short-circuited Pt(111)/wurtzite AlN(0001)/Pt(111) capacitor, 8 cation planes thick, fcc Pt strained to fit the film, single domain, with 1/3 F added for each outermost cation at its top interface, polarized away from the top interface / PBEsol on r2SCAN+rVV10 geometries (remark: not checked against measurements; an interface reacted; an electrode reconstructed in the reference capacitor; includes any change in the interface's reconstruction) / energy change from the stoichiometric interface (relative to F2 at 0 K, uncorrected): -1.32 eV per F added